We ran r²SCAN on RuGa on c-BN(001) and found that its interfacial energy is 4.46 J m⁻².